Calculated properties

Task: estimate the r²SCAN result for Re on amorphous HfSiO4 (remark: a learned potential made the glass).
Answer: separated-electrode WF 4.54 eV and unrelaxed W_ad 1.57 J m-2

Task: estimate the r²SCAN result for AuBa on amorphous HfSiO4 (remark: a learned potential made the glass).
Answer: separated-electrode WF 2.29 eV and unrelaxed W_ad 1.68 J m-2

Q: What does r²SCAN give for the a-HfO₂/LaRu interface (remark: a learned potential made the glass)?
A: The separated-electrode WF is 2.73 eV and the unrelaxed W_ad is 2.35 J m-2.

Task: estimate the r²SCAN result for the a-Al₂O₃/Ir₃Zr interface (remark: a learned potential made the glass).
Answer: separated-electrode WF 3.94 eV and unrelaxed W_ad 2.35 J m-2